Calculated properties

compound  symmetry  system  theory  remark  result
trigonal ZrCl (zirconium monochloride)  P-3m1  free-standing 2D crystal, 2 layers  r2SCAN+SOC  -  workfunction 4.50 eV
trigonal Ga2SeS  P-3m1  free-standing 2D crystal, 2 layers  PBEsol+D3(BJ)  -  theoretical lowest direct bandgap 1.864 eV
monoclinic Ba5SrS5O  Cm  -  SCAN+rVV10  doubtful: it includes the strain energy of another functional's geometry  mixing energy relative to Ba5SrO6 and Ba5SrS6 in the C2/m structure 64.95 meV per atom
tetragonal Hf5Zn  P4/mmm  (110) facet, 4.4 Å film  DFT-r2SCAN  -  average nearest-neighbour interatomic distance 2.873 Å; film thickness measured between the outermost atomic centers 2.212 Å; shortest interatomic distance d_min 2.806 Å
orthorhombic In3GaSe3S  Pmc21  -  HISS  -  theoretical electronic band gap 1.79 eV
monoclinic MgHg3STe3  Cm  -  MACE-MPA-0 (machine-learned potential)  -  cell volume per atom 33.7 Å³/atom
InGaAl4P6  P3m1  -  DFT-r2SCAN  -  unit-cell parameter a 3.920 Å; unit-cell parameter c 19.23 Å
orthorhombic ZrTiGe  Ima2  -  AM05  doubtful: it includes the strain energy of another functional's geometry  ΔEf -0.68 eV per atom